Crystal & Theory & Highest vibration at Γ, with the longitudinal shift [cm⁻¹] \\
\hline
fresnoite-type VBa2Si2O8 & r2SCAN+U, with HSE06's ε∞ & 1095 \\